Calculations on In₂CuGeO₆ [Pnma, orthorhombic] with r2SCAN+rVV10 yield a magnetic moment of 0.0 Bohr magnetons per atom.

With DFT-r2SCAN, we obtain for cesium cobalt oxide (Cs₂Co₂O₅) [Cmcm, orthorhombic] an atomic volume of 22 Å^3/atom.

With r2SCAN+rVV10, we obtain for zirconium titanium sulfide (ZrTiS₆) [Pm, monoclinic] a shear modulus μ of 26 GPa and an elastic modulus of 66 GPa.

With r2SCAN with spin-orbit coupling in second variation, we obtain for CuMn₃Po₄ [I-42m, tetragonal] a r2SCAN m_orb at the site with the largest local moment of 0.067 Bohr magnetons.

Calculations on AlO₄N [Pca2₁, orthorhombic] with r2SCAN+rVV10 yield a theoretical density of 2.73 g cm⁻³, a formation energy ΔEcp relative to the most competing phases of 37 meV per atom and a cohesive energy per atom of 4.81 eV/atom.

With r2SCAN+rVV10, we obtain for the (110) surface of CoO(OH) [Pmn21] (no spin) a surface energy per unit area of 1.8 J/m².

With DFT-r2SCAN, we obtain for TaFe₂Cu₂AgCs₂Se₈ [P2, monoclinic] a formation enthalpy of -0.7 eV/atom.

With DFT-r2SCAN, we obtain for TaMo4C [I4/mmm] a magnetic moment of 0.0 Bohr magnetons per atom.

With DFT-r2SCAN, we obtain for tin carbide (Sn₂C) [I4₁/amd, tetragonal] an atomic volume of 22 Å^3/atom.

Calculations on YCo2Cu3 [P6/mmm] with DFT-PBEsol yield a magnetic moment of 0.3 Bohr magnetons per atom.

Calculations on sodium cadmium zirconium oxide (Na₂Cd₂ZrO₅) [P-1, triclinic] with DFT-HSE06 yield a computed VBM–CBM gap of 3.3 eV.

Calculations on K2MoBr6 [P4/mnc] with a test of r2SCAN+U+rVV10's magnetic order (no splitting calculated) yield a mean altermagnetic spin-splitting energy calculated with the HSE06 hybrid functional of 0.000 eV.